Formula; Space group; Theory; Result
SrCa5O6; C2/m; r2SCAN; "mean on-site interatomic force constant (IFC) for Sr 162 N/m; mean on-site interatomic force constant (IFC) for Ca 141 N/m; mean on-site interatomic force constant (IFC) for O 115 N/m"
TlSbTe2; R-3m; r2SCAN+rVV10; "mean on-site interatomic force constant (IFC) for Tl 26 N/m; mean on-site interatomic force constant (IFC) for Sb 51 N/m; mean on-site interatomic force constant (IFC) for Te 58 N/m"
W3CsCl9; P-3; r2SCAN+U+rVV10; "mean on-site interatomic force constant (IFC) for Cs 27 N/m; mean on-site interatomic force constant (IFC) for W 276 N/m; mean on-site interatomic force constant (IFC) for Cl 109 N/m"
Fe2K3O4; Fdd2; r2SCAN+U; "mean on-site interatomic force constant (IFC) for K 55 N/m; mean on-site interatomic force constant (IFC) for Fe 235 N/m; mean on-site interatomic force constant (IFC) for O 147 N/m"
NH4In(C2O4)2·2H2O; P6_222; r2SCAN+rVV10; "mean on-site interatomic force constant (IFC) for N 1036 N/m; mean on-site interatomic force constant (IFC) for H 269 N/m; mean on-site interatomic force constant (IFC) for In 249 N/m; mean on-site interatomic force constant (IFC) for C 894 N/m; mean on-site interatomic force constant (IFC) for O 468 N/m"
Ru3Sn7; Im-3m; r2SCAN; "mean on-site interatomic force constant (IFC) for Ru 187 N/m; mean on-site interatomic force constant (IFC) for Sn 116 N/m"
ScCu3O6; Cmmm; r2SCAN; "mean on-site interatomic force constant (IFC) for Cu 326 N/m; mean on-site interatomic force constant (IFC) for Sc 168 N/m; mean on-site interatomic force constant (IFC) for O 213 N/m"
Pt3Sr2O8; R-3m; r2SCAN; "mean on-site interatomic force constant (IFC) for Sr 146 N/m; mean on-site interatomic force constant (IFC) for Pt 644 N/m; mean on-site interatomic force constant (IFC) for O 232 N/m"
GaCuTe2; R3m; r2SCAN+rVV10; "mean on-site interatomic force constant (IFC) for Cu 79 N/m; mean on-site interatomic force constant (IFC) for Ga 111 N/m; mean on-site interatomic force constant (IFC) for Te 125 N/m"
CrBa5N5; C2/m; r2SCAN+rVV10; "mean on-site interatomic force constant (IFC) for Ba 89 N/m; mean on-site interatomic force constant (IFC) for Cr 721 N/m; mean on-site interatomic force constant (IFC) for N 171 N/m"
Al3O3N; R-3m; r2SCAN; "mean on-site interatomic force constant (IFC) for Al 342 N/m; mean on-site interatomic force constant (IFC) for O 269 N/m; mean on-site interatomic force constant (IFC) for N 405 N/m"
Ti2Pt2GaSb; I-42d; r2SCAN; "mean on-site interatomic force constant (IFC) for Ti 169 N/m; mean on-site interatomic force constant (IFC) for Pt 202 N/m; mean on-site interatomic force constant (IFC) for Ga 127 N/m; mean on-site interatomic force constant (IFC) for Sb 198 N/m"
Ir3Ba2O9; I23; r2SCAN; "mean on-site interatomic force constant (IFC) for Ba 90 N/m; mean on-site interatomic force constant (IFC) for Ir 613 N/m; mean on-site interatomic force constant (IFC) for O 210 N/m"
LaY3S6; P21/m; r2SCAN; "mean on-site interatomic force constant (IFC) for La 112 N/m; mean on-site interatomic force constant (IFC) for Y 134 N/m; mean on-site interatomic force constant (IFC) for S 104 N/m"
ZrY6O12; R-3; r2SCAN; "mean on-site interatomic force constant (IFC) for Y 217 N/m; mean on-site interatomic force constant (IFC) for Zr 326 N/m; mean on-site interatomic force constant (IFC) for O 157 N/m"
CaHfN2; R-3m; r2SCAN; "mean on-site interatomic force constant (IFC) for Ca 159 N/m; mean on-site interatomic force constant (IFC) for Hf 276 N/m; mean on-site interatomic force constant (IFC) for N 189 N/m"
GeTe; Pnma; r2SCAN+rVV10; "mean on-site interatomic force constant (IFC) for Ge 77 N/m; mean on-site interatomic force constant (IFC) for Te 93 N/m"
Cu2CrTe4; I-42m; r2SCAN+rVV10; "mean on-site interatomic force constant (IFC) for Cu 97 N/m; mean on-site interatomic force constant (IFC) for Cr 183 N/m; mean on-site interatomic force constant (IFC) for Te 98 N/m"
CoCuF7; Imma; r2SCAN+U; "mean on-site interatomic force constant (IFC) for Cu 379 N/m; mean on-site interatomic force constant (IFC) for Co 543 N/m; mean on-site interatomic force constant (IFC) for F 147 N/m"
GaZn2O2N; Cmc2_1; r2SCAN; "mean on-site interatomic force constant (IFC) for Zn 167 N/m; mean on-site interatomic force constant (IFC) for Ga 324 N/m; mean on-site interatomic force constant (IFC) for O 200 N/m; mean on-site interatomic force constant (IFC) for N 317 N/m"
SrAsO3; P1; r2SCAN; "mean on-site interatomic force constant (IFC) for Sr 111 N/m; mean on-site interatomic force constant (IFC) for As 607 N/m; mean on-site interatomic force constant (IFC) for O 235 N/m"
Ca2PF; Pmmn; r2SCAN; "mean on-site interatomic force constant (IFC) for Ca 95 N/m; mean on-site interatomic force constant (IFC) for P 96 N/m; mean on-site interatomic force constant (IFC) for F 71 N/m"
α-Mg4B2S6O25; -; r2SCAN; "mean on-site interatomic force constant (IFC) for Mg 158 N/m; mean on-site interatomic force constant (IFC) for B 490 N/m; mean on-site interatomic force constant (IFC) for S 1305 N/m; mean on-site interatomic force constant (IFC) for O 412 N/m"
Ca4IrO6; R-3c; r2SCAN; "mean on-site interatomic force constant (IFC) for Ca 123 N/m; mean on-site interatomic force constant (IFC) for Ir 649 N/m; mean on-site interatomic force constant (IFC) for O 159 N/m"
Y2WO6; P212121; r2SCAN; "mean on-site interatomic force constant (IFC) for Y 215 N/m; mean on-site interatomic force constant (IFC) for W 653 N/m; mean on-site interatomic force constant (IFC) for O 222 N/m"
PbFCl-type PrOCl; P4/nmm; r2SCAN; "mean on-site interatomic force constant (IFC) for Pr 201 N/m; mean on-site interatomic force constant (IFC) for O 168 N/m; mean on-site interatomic force constant (IFC) for Cl 57 N/m"
CuPt2S4; P2/m; r2SCAN; "mean on-site interatomic force constant (IFC) for Cu 62 N/m; mean on-site interatomic force constant (IFC) for Pt 311 N/m; mean on-site interatomic force constant (IFC) for S 184 N/m"
epsilon-Cu3Sb; -; r2SCAN; "mean on-site interatomic force constant (IFC) for Cu 63 N/m; mean on-site interatomic force constant (IFC) for Sb 105 N/m"
TiRb2F6; P6_3mc; r2SCAN; "mean on-site interatomic force constant (IFC) for Rb 35 N/m; mean on-site interatomic force constant (IFC) for Ti 511 N/m; mean on-site interatomic force constant (IFC) for F 119 N/m"
Sr5Sb3F; I4/mcm; r2SCAN+rVV10; "mean on-site interatomic force constant (IFC) for Sr 66 N/m; mean on-site interatomic force constant (IFC) for Sb 71 N/m; mean on-site interatomic force constant (IFC) for F 68 N/m"
CsH2PO4; P21; r2SCAN; "mean on-site interatomic force constant (IFC) for Cs 31 N/m; mean on-site interatomic force constant (IFC) for H 191 N/m; mean on-site interatomic force constant (IFC) for P 1048 N/m; mean on-site interatomic force constant (IFC) for O 397 N/m"
Mo3WTe2S6; P-6m2; r2SCAN+rVV10; "mean on-site interatomic force constant (IFC) for W 397 N/m; mean on-site interatomic force constant (IFC) for Mo 344 N/m; mean on-site interatomic force constant (IFC) for Te 189 N/m; mean on-site interatomic force constant (IFC) for S 201 N/m"